{"compound": "tetragonal polymorph of Hf0.5Zr0.5O2 (P42/nmc) with 6.25% of its cation sites taken by La and 6.25% by Ta", "system": "film constrained in plane to the (001) net of the polar phase, biaxially strained by +2%, own lowest-energy orientation, alloy modeled by one Hf14Zr14La2Ta2O64 SQS", "method": "r2SCAN+rVV10", "remark": "not checked against measurements; the tetragonal cell is distorted, and is tetragonal only on average", "orientationally averaged ε_∞": 4.68}
{"compound": "tetragonal P42/nmc ZrO2 co-doped with Sc on 6.25% of cation sites and H on 3.12% of anion sites", "system": "no applied stress, one SQS realization with cell contents Zr30Sc2O62H2", "method": "DFT-r2SCAN", "remark": "not checked against measurements", "orientationally averaged ε_∞": 5.07}
{"compound": "Hf0.25Zr0.75O2 with the monoclinic P21/c structure, Y acceptors on 6.25% of the cation sublattice, O-site vacancies (1.56%) providing charge compensation", "system": "no applied stress, one SQS realization with cell contents Zr23Hf7Y2O63", "method": "DFT-HSE06", "remark": "not checked against measurements", "orientationally averaged ε_∞": 4.37}
{"compound": "Hf0.25Zr0.75O2 with the monoclinic P21/c structure, Sc acceptors on 12.5% of the cation sublattice, O-site vacancies (3.12%) providing charge compensation", "system": "no applied stress, one SQS realization with cell contents Zr21Hf7Sc4O62", "method": "r2SCAN+rVV10", "remark": "not checked against measurements", "orientationally averaged ε_∞": 4.70}
{"compound": "monoclinic HfO2 (P21/c) with compensating vacancies on 1.56% of the O sites and 6.25 cat.% La successively filling adjacent cation planes perpendicular to the b axis of the polar phase", "system": "σ = 0, Hf30La2O63 supercell", "method": "DFT-HSE06", "remark": "not checked against measurements", "orientationally averaged ε_∞": 4.25}
{"compound": "HfO2 in the tetragonal P42/nmc structure with Lu replacing 6.25% of the cations, charge-balanced by vacancies on 1.56% of the O sites", "system": "film constrained in plane to the (111) net of the polar phase, biaxially strained by -2%, own lowest-energy orientation, alloy modeled by one Hf30Lu2O63 SQS", "method": "DFT-r2SCAN", "remark": "not checked against measurements; the tetragonal cell is distorted, and is tetragonal only on average", "orientationally averaged ε_∞": 4.61}
{"compound": "Pca2₁ ZrO2 with 6.25% Na on cation sites, compensated by vacancies on 4.69% of O sites", "system": "no applied stress, one SQS realization with cell contents Zr30Na2O61", "method": "DFT-HSE06", "remark": "not checked against measurements", "orientationally averaged ε_∞": 4.48}
{"compound": "tetragonal (P42/nmc) Hf0.5Zr0.5O2 with La on 3.12% of the cation sites and H on 1.56% of the anion sites", "system": "stress-free, one quasi-random Zr16Hf15LaO63H cell", "method": "DFT-r2SCAN", "remark": "not checked against measurements", "orientationally averaged ε_∞": 4.90}
{"compound": "Ca,W-codoped polar orthorhombic Hf0.5Zr0.5O2 (Pca2₁) with 3.12% Ca and 3.12% W on the cation sites", "system": "no applied stress, one SQS realization with cell contents Hf15Zr15CaWO64", "method": "DFT-HSE06", "remark": "not checked against measurements", "orientationally averaged ε_∞": 4.56}
{"compound": "tetragonal (P42/nmc) ZrO2 with Y on 6.25% of the cation sites and W on 3.12% of the cation sites", "system": "stress-free, one quasi-random Zr29Y2WO64 cell", "method": "DFT-r2SCAN", "remark": "not checked against measurements", "orientationally averaged ε_∞": 5.04}
{"compound": "polar orthorhombic (Pca21) Hf0.75Zr0.25O2 with Ti on 6.25% of the cation sites", "system": "no applied stress, one SQS realization with cell contents Hf23Zr7Ti2O64", "method": "DFT-PBEsol", "remark": "not checked against measurements", "orientationally averaged ε_∞": 5.38}